Computed values

| crystal | case | method | remark | log10 of the reaction probability per collision from the gas (300 °C, if the layer doesn't block it) |
|---|---|---|---|---|
| CH3OH* → CH2OH* + H* on Mo(110) already carrying 2.7 × 10¹⁴ CH2CHCH2/cm² | in-plane cell area 1.12 nm² | harmonic transition-state theory on r2SCAN+rVV10//rev-vdW-DF2 | the same calculation in rev-vdW-DF2 missed its lab check on clean surfaces' barriers; any barrier to entering the layer is left out | -3.4 |
| reaction Ru(PhEt)(chd)* → Ru(cyclo[C(CHCH3)CHCHCHCHCH])(chd)* + H* on Ru(0001) precovered with 7.5 NH per nm² | 1.59 nm² cell, PhEt: ethylbenzene, chd: 1,3-cyclohexadiene | harmonic transition-state theory on RPBE//rev-vdW-DF2 | any barrier to entering the layer is left out; may be too fast, as any rise to the separated fragments isn't counted | -26.6 |